Simulation summary

formula, space group, theory, hole effective mass along b [m_0], mh* (14° from c*) [m_0], effective mass of holes at 14° to the a-axis [m_0]
K2UNpS6, P21/c, r²SCAN+rVV10, 0.75, 0.79, 1.2